| formula | space group | system | expt. | method | result |
|---|---|---|---|---|---|
| SrCaTi$_{2}$O$_{6}$ | I$\bar{4}$2m, #121 | -3.6% biaxial strain in the (001) plane | - | AM05 | harmonic mean of the directional hole effective masses 0.829 m_e |
| ordered Si$_{0.5}$Ge$_{0.5}$ | R$\bar{3}$m, #166 | +1% biaxial strain in the (0001) plane, other dimensions held | - | PBEsol | strain energy per atom 2.713 meV/atom; direction-averaged in-plane stress σ$_{ip}$ (positive for tension) 1.998 GPa |
| ordered In$_{0.5}$Ga$_{0.5}$S | P$\bar{6}$m2, #187 | - | - | PBE+D3(BJ) | conduction-band effective mass 0.17 m_e |
| zinc-blende GaN | - | - | electron mass 0.15 m_e (zincblende) | LDA | conduction-band effective mass 0.16 m_e |
| ordered Hg$_{0.5}$Zn$_{0.5}$S | R3m, #160 | - | - | SevenNet-l3i5+D3(BJ) (machine-learned potential) | atomic volume 23 Å³ per atom |
| HfZrS2Se2 | C2 | C2 order with 50% unlike pairs | - | r2SCAN | energy relative to the C2 ordering with 67% unlike pairs 0.245 meV/atom |
| Ir3Te5Se | Cm | +1.6% biaxial strain in the (010) plane, other dimensions held | - | PBE | average nearest-neighbor distance ⟨d$_{NN}$⟩ 2.642 Å; smallest first-neighbour distance of iridium 2.578 Å; maximum first-shell bond length around iridium 2.775 Å |
| KLiNbCl6 | F-43m | - | - | PBEsol | density of electronic states g(E) within roughly 0.2 eV on either side of the Fermi level 0.776 states/eV per atom |
| ZrSiC2 | P3m1 | - | - | MACE-MPA-0 (machine-learned potential) | C44 12.98 GPa |
| ordered W$_{0.125}$Mo$_{0.875}$N | P3m1, #156 | +1% biaxial strain in the (0001) plane, other dimensions held | - | PBEsol | density of electronic states g(E) within roughly 0.4 eV on either side of the Fermi level 0.395 states/eV per atom; strain energy per atom 4.617 meV/atom; direction-averaged in-plane stress σ$_{ip}$ (positive for tension) 7.563 GPa |
| Cu2Cd3P10 | R3m | -0.5% uniaxial strain along [1-100] | - | PBE | atomic volume 20 Å³ per atom |
| InSbSe$_{3}$ | - | nanosheet | - | LDA | harmonic mean of the directional hole effective masses 0.325 m_e |